DFT results

Calculations on an interstitial O2 molecule in amorphous Ga-Zn oxide (Ga:Zn = 1:1) (at a site beside a void where it rests at charge 0 as a triplet O2 molecule, with O bonded to no metal, and O bonded to no metal) with DD-PBE0 (remark: a learned potential made the glass; not checked against measurements, and a related check on crystals missed; one site in one model; includes a lasting rearrangement of the glass) yield a transition level below conduction band (0/-2) of 1.58 eV and a transition level below conduction band (-1/-2) of 1.98 eV.
With HSE06, we obtain for Cl on O's site in amorphous In-Ga-Zn oxide (In:Ga:Zn = 1:2:1) (at an O site originally bonded to Ga at 1.84 Å, Ga at 1.87 Å, Zn at 2.33 Å) (remark: a learned potential made the glass; not checked against measurements; one site in one model) a transition level below conduction band (+1/-1) of -0.84 eV.
Calculations on the nitrogen-on-oxygen substitutional defect in amorphous indium-gallium-zinc oxide (In:Ga:Zn molar ratio of 4:2:3) (at an O site originally bonded to In at 2.07 Å, In at 2.10 Å, In at 2.17 Å) with HISS (remark: a learned potential made the glass; not checked against measurements, and a related check on crystals missed; one site in one model) yield a transition level below conduction band (+1/-1) of 0.77 eV and a transition level above valence band (+1/-1) of 2.38 eV.
With HSE06 (relaxed in HSE06), we obtain for F on O's site in amorphous In-Ga-Zn oxide (In:Ga:Zn = 5:1:3) (at an O site originally bonded to Zn at 2.10 Å, In at 2.10 Å, In at 2.12 Å, In at 2.33 Å) (remark: a learned potential made the glass; not checked against measurements; one site in one model; the ion has left its site, so it's more like an interstitial near a neutral vacancy) a transition level below conduction band (+1/-1) of -0.77 eV.
With HSE06, we obtain for O-site vacancy in 2:1 Ga:Zn amorphous oxide (cation atomic ratio) (168-atom sample no. 6) (remark: a learned potential made the glass; not checked against measurements; the RPA puts such levels lower in energy; corrected for the glass's own relaxation) a transition level below conduction band (+2/0, between each charge's most stable site) of 0.67 eV.
With HSE06, we obtain for freestanding monolayer h-BN with Si substituted at the N site (remark: the conduction band edge is a weakly bound state; such values missed their lab check) a transition level below conduction band (+1/0) of 5.45 eV and a transition level below conduction band (0/-1) of 2.41 eV.
With DD-PBE0, we obtain for missing oxygen atom in amorphous In-Ga-Zn oxide with In, Ga and Zn in the atomic ratio 3:1:2 (mean over samples) (remark: a learned potential made the glass; not checked against measurements; some of its traps are shallow in r2SCAN, and may ionise in a larger cell) a transition level below conduction band (+2/0, between each charge's most stable site) of -0.09 eV.
With DD-PBE0, we obtain for O interstitial in amorphous InGaZnO₄ (at a site where it rests at charge 0 as a peroxide ion, with O bonded to Ga at 1.95 Å, Ga at 2.16 Å, and O bonded to Zn at 1.99 Å, Ga at 2.03 Å) (remark: a learned potential made the glass; not checked against measurements, and a related check on crystals missed; a single hole may be bound too weakly; one site in one model; includes a lasting rearrangement of the glass) a transition level below conduction band (0/-1) of 0.19 eV, a transition level below conduction band (-1/-2) of 1.66 eV, a transition level above valence band (0/-1) of 3.41 eV and a transition level above valence band (-1/-2) of 1.94 eV.